We ran r²SCAN+rVV10 on a C atom (in CO; bonded to O, and to Ge of the surface) of reacted W(CO)6 (split into C5O5W (on Ge) and CO (on Ge)) on bare (100)-oriented germanium surface with asymmetric dimers in a primitive (2×2) pattern (adsorption density 0.78 nm⁻²) (remark: other products may be lower) and found that its r(C-O) is 1.14 Å, its adsorbate–surface C–Ge bond length is 1.97 Å and its height above the topmost non-hydrogen atom of the adsorbate-free surface is 1.0 Å.
We ran r2SCAN on the Si_{Hf}–C_{O} complex in ferroelectric orthorhombic HfO₂ (C1-symmetric defect at the 4-fold O site, q = +1) and found that its C–O bond length at the defect is 1.439 Å, its average distance between the defect Si atom and 3 neighboring O atoms is 1.664 Å and its net spin magnetic moment is 1 μ_B.
When a C atom (bonded to O and Mo, and to La of the surface) of intact adsorbed Mo(CO)6 on bare hexagonal La₂O₃(0001) surface (adsorption density 0.83 nm⁻²) is calculated with r²SCAN+rVV10 (remark: a bond of the surface opens), the r(C-O) is 1.17 Å, the r(C-Mo) is 1.98 Å, the adsorbate–surface C–La bond length is 3.06 Å and the height above the topmost non-hydrogen atom of the adsorbate-free surface is 2.1 Å.
We ran r²SCAN+rVV10 on a C atom (bonded to O and 2 C, and to N of the surface; one of 2 alike) of intact adsorbed hexafluoroacetylacetone (enol) on bare (0001) face of beta-Si₃N₄ (adsorption density 0.67 nm⁻²) (remark: the surface is metastable, as it has a lower form; at best metastable, as a reacted form is lower) and found that its r(C-O) is 1.47 Å, its minimum C–C bond length is 1.55 Å, its d_max(C–C) is 1.56 Å, its adsorbate–surface C–N bond length is 1.45 Å and its height above the topmost non-hydrogen atom of the adsorbate-free surface is 1.0 Å.
When a C atom (bonded to O and Co, and to 3 W of the surface; one of 2 alike) of intact adsorbed CoCp(CO)2 on bare W(110) slab (adsorption density 0.88 nm⁻²) is calculated with r²SCAN+rVV10 (remark: at best metastable, as a reacted form is lower), the r(C-O) is 1.38 Å, the r(C-Co) is 1.92 Å, the shortest C–W bond length to the surface is 2.10 Å, the longest C–W bond length to the surface is 2.25 Å and the height above the topmost non-hydrogen atom of the adsorbate-free surface is 1.3 Å.
When a C atom (bonded to O and Ru, and to Cu of the surface; one of 2 alike) of intact adsorbed RuCpEt(CO)2 on bare Cu(111) slab (adsorption density 1.14 nm⁻²) is calculated with r²SCAN+rVV10, the r(C-O) is 1.18 Å, the r(C-Ru) is 1.97 Å, the adsorbate–surface C–Cu bond length is 2.00 Å and the height above the topmost non-hydrogen atom of the adsorbate-free surface is 2.1 Å.